Simulation summary

ωB97M-V//ωB97X-D3(BJ) gives gaseous V(O)Me (name: methyloxovanadium) a V 3d share of the orbital emptied by vertical ionization of 71 %, a V 4s share of the orbital emptied by vertical ionization of 16 %, a C 2p share of the orbital emptied by vertical ionization of 9 % and a root-mean-square radius of the orbital emptied by vertical ionization of 1.3 Å.
PBE0-D3(BJ)//ωB97X-D3(BJ) predicts that the gas-phase dissociative electron attachment e⁻ + GaMeF → GaMe + F⁻ (remark: not checked against measurements) has a thermochemical threshold energy at 0 K of 0.79 eV.
scalar-relativistic r²SCAN gives a neutral Se atom interacting with a neutral In atom in vacuum (lowest electronic state found, unrestricted calculation) (remark: the basis may hold a barely bound electron too tightly) an expectation value of S² (0.4 Å apart) of 0.98.
r²SCAN-D4/SMD//B3LYP-D4 gives the cleavage of the Si–N bond by aqueous F⁻ in the Si(CH₃)(OH)₂-NHSiH₃ cluster model of SiCN (associative pathway, 3 additional explicit waters, etchant concentration 1 mol/L) (remark: this method missed its lab check) a Gibbs energy of the reactant complex relative to the separated reactants (25 °C) of 12.2 kJ/mol, a Gibbs energy of the first transition state relative to the separated reactants (Si-F forms, 25 °C) of 51.7 kJ/mol, a Gibbs energy of the first intermediate relative to the separated reactants (adduct, 25 °C) of 43.5 kJ/mol, a Gibbs energy of the second transition state relative to the separated reactants (H transfer, 25 °C) of 64.4 kJ/mol, a Gibbs energy of the second intermediate relative to the separated reactants (adduct, 25 °C) of 58.4 kJ/mol and a Gibbs energy of the product complex relative to the separated reactants (25 °C) of -9.4 kJ/mol.
rev-vdW-DF2 gives Mo(110) with adsorbed cyclo-C(CH₂CH₃)CH₂CH₂CH₂CH₂CH a shortest bond from adsorbate H to surface Mo of 1.95 Å, a shortest bond from adsorbate C to surface Mo of 2.22 Å, a longest C-C bond length within the adsorbate of 1.54 Å and a longest C-H bond length within the adsorbate of 1.18 Å.
r²SCAN+rVV10 gives the reaction Si-O + HCl → Si-Cl + H-O of one molecule with one Si-O bond in amorphous phase of SiO₂ (attack at the Si of one SiO4 unit, 1.61 Å bond taken as typical, leaving O shared by 2 Si with a bridging angle of 158°) (remark: a learned potential made the glass; rough, as the saddle's unstable mode wasn't resolved) a zero-point correction to the transition-state energy (relative to the free gas and the empty glass) of 0.12 eV.
CCSD(T)//ωB97X-D3(BJ) gives the gas-phase dissociative electron attachment e⁻ + Ge(OMe)3 → Ge(OMe)2⁻ + OCH3 (remark: not checked against measurements) a thermochemical threshold energy at 0 K of 1.34 eV.
ωB97M-V//r²SCAN+rVV10 predicts that an inhibitor layer of pyridine (bound by pyridine → pyridine*) on hydroxylated monoclinic ZrO₂ (1̄11) surface with a bridging OH density of 4.5 nm⁻² (1.33 nm² periodic slab model) (remark: r2SCAN+rVV10 missed its lab check on layers' densities and losses; this layer may not form) has a saturation coverage (until sites run out or further molecules gain over 0.5 eV less than the first) of 3.8 molecules per nm².
scalar-relativistic MP2 predicts that a neutral Lu atom interacting with a neutral Pt atom in vacuum (classical trajectories on the repulsive branch of the lowest potential curve found, at the stated c.m. energy) (remark: not checked against measurements; far from CCSD(T), as second order isn't enough) has a momentum-transfer cross section (at 100 eV) of 5.09 Å² and a momentum-transfer cross section (at 300 eV) of 3.49 Å².
ωB97M-V//ωB97X-D3(BJ) gives gaseous Ru(allyl)I (name: (allyl)iodoruthenium) a Ru 4d share of the extra electron's orbital in the relaxed anion of 98 % and a root-mean-square radius of the extra electron's orbital in the relaxed anion of 1.1 Å.
PBEsol predicts that GaN in the wurtzite structure ((0001) film, εxx = εyy = +2%) (remark: not checked against measurements) has an electromechanical coupling kt² of 2.7 %.
RPBE//rev-vdW-DF2 gives the dissociation of adsorbed CH₂NCH₂ into adsorbed CH₂NCH and H on Mo/N-terminated β-Mo₂N(001) (remark: the program warned about an electronic state) an activation barrier from the adsorbed reactant of 0.47 eV.